r²SCAN+rVV10 predicts that MgZnBi (P3̄m1) has a G of 14 GPa and an E of 37 GPa.
DFT (r2SCAN) gives Ti3N (P42/mnm) a magnetic moment per atom of 0.00 Bohr magnetons per atom.
r²SCAN+U gives SrCoO2F (P21/m) a calculated minimum direct band gap of 2.08 eV.
r²SCAN+rVV10 gives the (0001) facet of 1T-FeTe₂ (P3̄m1) an electron work function of 4.83 eV.
r²SCAN+rVV10 gives AlTiNS₂ (P3m1) a ΔEf of -1.50 eV atom⁻¹.
r²SCAN+rVV10 gives PtWCl₆ (Pmmm) a volume of 26.9 Å3/atom.
DFT (r2SCAN) gives Hf₃ZnC₂ (P6₃/mmc) a mass density of 11.47 g cm⁻³, a formation energy with respect to competing phases of 52 meV atom⁻¹, a cohesive energy of 6.76 eV atom⁻¹ and a N(EF) of 0.27 per eV per atom.
DFT (r2SCAN) gives Cr5CoGa3 (I4mm) (remark: the magnetic order is undecided) a magnetic moment per atom of 0.00 Bohr magnetons per atom.
DFT (r2SCAN) gives NbCo2Pt (I4/mmm) a maximum local magnetic moment of 1.85 μ_B, a spontaneous magnetization of 0.00 T, an absolute DOS spin polarization at EF of 0.00 % and a magnetic energy difference ΔE = E_other − EFM (lowest-energy other order) of -87 meV per magnetic atom.
r²SCAN+U gives hexagonal BaCoO₃ a ΔEf of -1.96 eV atom⁻¹.
r²SCAN+rVV10 predicts that orthorhombic Ca₂Si (Pnma) has a G of 25 GPa and an E of 61 GPa.
DFT (r2SCAN) predicts that Nb₃N₂ (R3̄c) has a G of 130 GPa and an E of 338 GPa.
derived from the RPA on the spins' coupling (on r²SCAN+U's orbitals) gives LaNdMn2As2Te2 (P3m1) an energy gain of the best antiparallel spin arrangement over parallel alignment in the random phase approximation of 190 meV per magnetic atom.
a learned potential, on a structure that the potential relaxed and DFT didn't predicts that CuReN2 (P63/mmc) has an equilibrium volume V0 from ML force field relaxation only (no DFT relaxation) of 9.91 Å3/atom, a formation energy from a machine-learning potential on its own relaxed structure without DFT relaxation of 0.280 eV atom⁻¹ and an energy relative to competing phases from a machine-learning potential, on a geometry optimized with the potential but not with DFT of 304 meV atom⁻¹.
a photovoltaic cell's simulation (drift-diffusion from r²SCAN and HSE06, with an input set by hand) gives InGa3N4 (Cm) (light: 520, lifetime: 1, gap: HSE06, bands: semilocal, shift: -0.2) (remark: with an input set by hand) a PCE under a 520 nm laser of 59.8 %, a Voc (520 nm laser) of 1.65 V, a short-circuit current per unit incident power under 520 nm laser illumination of 411 mA/W and a FF (laser, λ = 520 nm) of 88 %.
r²SCAN+rVV10 gives PtAu₂O₅ (P2₁/m) a magnetic moment per atom of 0.00 Bohr magnetons per atom.
DFT (r2SCAN) gives the (001) facet of ScPtZn₂ (Pmmn) an electron work function of 4.36 eV.
DFT (r2SCAN) predicts that the (110) facet of Zn₂Co₃MoS₈ (P4̄3m) (spin-paired calculation) (remark: may be polar) has a surface energy σ of 1.03 J m⁻².
DFT (r2SCAN) gives FeVO3 (Pna21) an EFM − E_min (minimum over collinear and non-collinear orders) of 145 meV per magnetic atom.
hybrid DFT (HSE06) predicts that BeV₂O₆ (P4₃2₁2) has a calculated band gap Eg of 4.30 eV.
DFT (r2SCAN) predicts that La₂ReO₅ (P4/m) (spin-paired calculation) has a mass density of 7.50 g cm⁻³, a cohesive energy of 6.70 eV atom⁻¹ and a N(EF) of 0.341 per eV per atom.
DFT (r2SCAN) predicts that ZnNbF₆ (P4₂nm) (remark: the magnetic order is undecided) has a magnetic moment per atom of 0.00 Bohr magnetons per atom.
DFT (r2SCAN) predicts that Eu₃Cu₂Se₄ (P3̄m1) has a ΔEf of -1.53 eV atom⁻¹.
r²SCAN+rVV10 predicts that AsTeSe₂ (P1) has a volume of 32.7 Å3/atom.
DFT (r2SCAN) predicts that Ni₄Pd₃Cu (P4mm) (remark: the magnetic order is undecided) has a magnetic moment per atom of 0.42 Bohr magnetons per atom.
r²SCAN with spin-orbit coupling, self-consistent predicts that FeCoP (P6̄2m) has a self-consistent r2SCAN magnetocrystalline anisotropy constant K of -0.13 MJ/m³ and a magnetocrystalline anisotropy energy (MAE) per magnetic atom from self-consistent r²SCAN calculations of -0.026 meV.
r²SCAN+rVV10 gives Mg2O(CN2) (C2/m) a ΔEf of -1.50 eV atom⁻¹.
spin-polarised G₀W₀@HSE06 predicts that CdNiO2 (R-3m) (start: HSE06) has an E(lowest unoccupied d) − E_CBM (G₀W₀/HSE06) of 2.27 eV.
DFT (r2SCAN) gives the (101̄0) facet of BaBe₃O₄ (P6̄2c) a surface energy σ of 1.19 J m⁻².
DFT (r2SCAN) predicts that GdOs₃B₂ (P6/mmm) has a maximum local magnetic moment of 7.08 μ_B, a spontaneous magnetization of 0.97 T, an absolute DOS spin polarization at EF of 5 % and a magnetic energy difference ΔE = E_other − EFM (lowest-energy other order) of 22 meV per magnetic atom.
hybrid DFT (HSE06) gives SeBr₂ (P4₂/mnm) a calculated band gap Eg of 1.89 eV.
r²SCAN+rVV10 predicts that MnRu₂Se₅ (Pca2₁) has a maximum local magnetic moment of 4.14 μ_B, a spontaneous magnetization of 0.00 T and a magnetic energy difference ΔE = E_other − EFM (lowest-energy other order) of -206 meV per magnetic atom.